According to r²SCAN, interstitial N at the coincidence interface of tetragonal MoSi2(110) with TiN(001) (one solute atom per 1.06 nm², matched at 6:12 surface cells, rotated by 1.7°, TiN strained by 2.7% and -3.8%) (remark: not checked against measurements; an idealized interface, with no sites tried inside the TiN) has a free-surface segregation energy from an interstitial site in bulk MoSi2 (negative if bound), solute on the MoSi2 fracture surface of -4.60 eV.

At the ωB97M-V/SMD//B3LYP-D4 level, the aqueous oxidation of the Si-Si bond of Si(OH)3-SiH2PH2 (a cluster model of phosphorus-doped silicon) by peracetic acid (3 further explicit waters, etchant at 1 mol/L, multistep oxidation) (remark: this method missed its lab check) shows an electronic energy of the pre-reaction complex with respect to the separated reactants of -45.6 kJ mol⁻¹, an Eel(TS1) − Eel(separated reactants) for Si–O bond formation with H transfer of 9.8 kJ mol⁻¹, an electronic energy of the first intermediate (adduct) relative to the separated reactants of -9.2 kJ mol⁻¹, a ΔE_elec of the H-transfer transition state TS2 vs. separated reactants of -8.1 kJ mol⁻¹, an electronic energy change on forming the second intermediate (an adduct) from the isolated reactants of -19.4 kJ mol⁻¹ and an electronic energy of the third transition state relative to the separated reactants (Si-O forms, Si-Si breaks, O-O breaks and H transfer) of 9.1 kJ/mol.

At the transition-state theory with Eckart tunneling on r²SCAN-D4//ωB97X-D3(BJ) level, the gas-phase protolysis SnH2Cl2 + H2 → SnH3Cl + HCl (remark: the same calculation in ωB97M-V missed its lab check on rates) shows a log10 of the bimolecular rate constant in cm³/(molecule·s) at 100 °C (high-pressure limit) of -33.8, a log10 of the bimolecular rate constant in cm³/(molecule·s) at 200 °C (high-pressure limit) of -29.1, a log10 of the bimolecular rate constant in cm³/(molecule·s) at 300 °C (high-pressure limit) of -26.1 and a log10 of the bimolecular rate constant in cm³/(molecule·s) at 400 °C (high-pressure limit) of -23.9.

According to HSE06 ΔSCF, a Zn atom (bonded to 4 O at 1.87 to 2.01 Å; 2.2 Å from the defect's centre; 2.6 Å into the amorphous In3GaZn2O8 from the interface) at an O vacancy (charge +2; 1.1 Å into the amorphous In3GaZn2O8 from the interface) in a stack of amorphous Al2O3 on amorphous In3GaZn2O8 (remark: atoms' shifts narrowly missed their lab check; one small model of the interface; includes a wider rearrangement of the stack) has a Zn 2p core-electron binding energy shift (ΔCEBE), zeroed at the interior average of the amorphous In3GaZn2O8 film without the defect of 0.79 eV.

At the HSE06-D3(BJ) on r²SCAN+rVV10 geometries level, Si/1H-WSe2 (one Si atom, pristine free-standing monolayer) (remark: barely checked against measurements; a lower state that displaces an atom of the sheet isn't counted) shows an Eb (most stable site, vs. free atom, positive when bound) of 1.38 eV.

According to LAK on r²SCAN geometries, ZnO:Ge (P63mc, [Ge] = 2.6×10²¹ cm⁻³, 6.25% of Zn sites) (neutral dopants repeated periodically, r2SCAN lattice constants of the undoped host, site symmetry m (Cs), SOC neglected) (remark: not checked against measurements) has a computed undoped host band gap of 1.464 eV and a computed HOMO–LUMO gap of the doped supercell over the sampled k-points of 1.436 eV.

According to PBE0-D3(BJ)/SMD//B3LYP-D4 with no outer waters and a literature proton hydration energy, the aqueous half-reaction [WO2Cl2(H2O)2] + e⁻ ⇌ [WOCl2(OH)2(H2O)]⁻ (remark: the same calculation in ωB97M-V/SMD missed its lab check; the method's mean absolute error on like measurements is 0.38 V) has a standard reduction potential E° versus the standard hydrogen electrode of -0.08 V.

According to r²SCAN, a pair made of a Mg-on-In substitution and a Mg-on-In substitution in bixbyite In2O3 (Ia-3) (net charge 0, at the In lattice position having 6 O atoms 2.13 to 2.23 Å away) has a Bader atomic charge at a single O site (distance to defect centre: 5.7 Å) of -1.27 e.